Computed values

Calculations on C₇H₆CuMo₂N₄O₇ (P-1) with r2SCAN+rVV10 yield a dE_g/dP of -36.8 meV/GPa, a calculated volumetric deformation potential of the energy gap of 1.25 eV, a calculated V(∂E_g^dir/∂V) of 1.34 eV and a modulus of hydrostatic compression of 34.0 GPa.
Calculations on VSb(PO₄)₂ (P2₁/m) with r2SCAN+U yield a dE_g/dP of -18.5 meV/GPa, a calculated volumetric deformation potential of the energy gap of 0.94 eV, a calculated V(∂E_g^dir/∂V) of 0.27 eV, a volume dependence of the magnetic moment, ∂ln m/∂ln V of 0.04 and a modulus of hydrostatic compression of 50.6 GPa.
With r2SCAN, we obtain for SrYSi₄N₇ (P6₃mc) a dE_g/dP of 37.4 meV/GPa, a calculated volumetric deformation potential of the energy gap of -6.90 eV, a calculated V(∂E_g^dir/∂V) of -6.67 eV and a modulus of hydrostatic compression of 185 GPa.
With r2SCAN+rVV10, we obtain for C₁₂H₁₆CdK₂N₁₂O₁₆ (C2/m) a dE_g/dP of -20.2 meV/GPa, a calculated volumetric deformation potential of the energy gap of 0.51 eV, a calculated V(∂E_g^dir/∂V) of 0.25 eV and a modulus of hydrostatic compression of 25.3 GPa.